Simulation summary

DFT (r2SCAN) predicts that HfTiCu in P4/nmm has a mass per unit volume of 9.55 g/cc, an E_hull (compound itself excluded from the hull) of 11 meV/atom, a cohesive energy of 5.12 eV atom⁻¹ and a DOS at EF of 0.48 per eV per atom. r2SCAN+rVV10 gives Gd₂W₄O₁₅ in P2₁/c a mass per unit volume of 6.40 g/cc, an E_hull (compound itself excluded from the hull) of 47 meV/atom and a cohesive energy of 6.76 eV atom⁻¹. DFT (r2SCAN) predicts that spinel CdCr2O4 in Fd-3m has a mass per unit volume of 5.84 g/cc, an E_hull (compound itself excluded from the hull) of -32 meV/atom and a cohesive energy of 4.90 eV atom⁻¹. Measurements on CdCr2O4 (Fd-3m) find a density of 5790 kg/m³. DFT (r2SCAN) gives InBF₄ (indium(I) tetrafluoroborate) in Pnma a mass per unit volume of 3.62 g/cc, an E_hull (compound itself excluded from the hull) of -104 meV/atom and a cohesive energy of 4.74 eV atom⁻¹. DFT (r2SCAN) gives Sm₂Sn₂O₇ (samarium stannate) in P2₁/c a mass per unit volume of 7.21 g/cc and an E_hull (compound itself excluded from the hull) of 185 meV/atom. DFT (r2SCAN) gives Zr2Ni2Cu in Immm a mass per unit volume of 7.82 g/cc, an E_hull (compound itself excluded from the hull) of 39 meV/atom, a cohesive energy of 5.25 eV atom⁻¹ and a DOS at EF of 0.74 per eV per atom. DFT (r2SCAN) predicts that ordered In₀.₂₅Al₀.₇₅Te in P6₃mc has a mass per unit volume of 4.34 g/cc, an E_hull (compound itself excluded from the hull) of 10 meV/atom and a cohesive energy of 3.25 eV atom⁻¹. DFT (r2SCAN) predicts that Sr₂Zn₅Si₃ in P4mm has a mass per unit volume of 5.10 g/cc, an E_hull (compound itself excluded from the hull) of 4 meV/atom, a cohesive energy of 2.85 eV atom⁻¹ and a DOS at EF of 0.25 per eV per atom.